Computed values

Crystal; Symmetry; Case; Functional; Remark; Result; experimental value
orthorhombic Ca₂CuO₃ (dicalcium cuprate); Immm; (001) facet, thickness t = 18.1 Å; GGA-PBEsol; -; vacuum work function 2.74 eV; -
wurtzite aluminum nitride; -; point defect Hᵢ⁰, supercell of 36 atoms, under aluminum-rich conditions; GGA-PBE; -; formation enthalpy 2.86 eV; -
monoclinic Te₂Se; C2; -; PET-OMAD-S+D3(BJ) (machine-learned potential); -; maximum phonon frequency at Γ (simulation cell) 158.0 cm^-1; -
Si6C5Ge; P31m; neutral C vacancy (site 2 of 2), 36-atom cell, from the pure elements; GGA-PBE; -; formation enthalpy 2.96 eV; -
hexagonal WN₂ (tungsten dinitride); P6₃/mmc; (11-20) facet, thickness t = 4.4 Å; SevenNet-0 (machine-learned potential); -; E_surf 1.51 J/m²; -
trigonal GaAl₂P₃; P3m1; (11-20) facet, thickness t = 5.8 Å; GGA-PBE; -; E_surf 0.90 J/m²; -
monoclinic ordered Sn₁.₅GeSi₀.₅N₄; Pm; point defect Bi_Sn (site 3 of 3), substituted fraction x = 1/9; GGA-PBE; -; "lattice parameter a 8.437 Å; b-axis lattice constant 3.248 Å; c 8.539 Å; avg. dopant–NN distance (4 neighbors) 2.202 Å; ΔV_atom/V_atom 1.394 %"; -
trigonal CoNi₂Si₆; P-3m1; -; GGA-PBE; -; cell volume per atom 13.1 Å3/atom; -
hexagonal ordered Cs₀.₅Rb₀.₅MgBr₁.₅I₁.₅; P-6m2; -; GGA-PBE; doubtful: it includes the strain energy of another functional's geometry; E_mix (ref. Cs₂Mg₂Br₃I₃ and Rb₂Mg₂Br₃I₃, both P-6m2) 0.912 meV per atom; -
stishovite (silica); -; (110) facet, thickness t = 11.9 Å; GGA-PBE; doubtful: it includes the strain energy of another functional's geometry; E_surf 1.23 J/m²; SiO2 (phase not stated): mean surface energy 0.3 J/m²
orthorhombic LiMnVO₄; Cmcm; point defect N_O (4-fold site), doped with 12.5% nitrogen; DFT-LDA; not the ground state; "total spin moment m_s of the cell 9 μB; highest spin magnetic moment among all atomic sites 3.461 μB"; -
hexagonal NbTiS₄; P-6m2; point defect V_Nb⁰, 24-atom supercell, referenced to the pure elements; GGA-PBE; doubtful: it includes the strain energy of another functional's geometry; formation enthalpy 5.61 eV; -
monoclinic MnReGe₂; P2₁; (001) facet, thickness t = 14.4 Å; GGA-PBEsol; -; E_surf 2.27 J/m²; -
tetragonal ordered PbS₀.₅Se₀.₅; P4/nmm; (100) facet, thickness t = 4.3 Å; GGA-PBEsol; -; electron affinity (EA) 3.24 eV; -
SnSi9; Cm; neutral Si vacancy (site 7 of 9), 30-atom cell, Si-rich; GGA-PBEsol; doubtful: a label or description may not fit the structure that was computed; formation enthalpy 3.07 eV; -
SbTaSe4; Cm; -; DFT-LDA; doubtful: it includes the strain energy of another functional's geometry; formation energy -0.40 eV/atom; -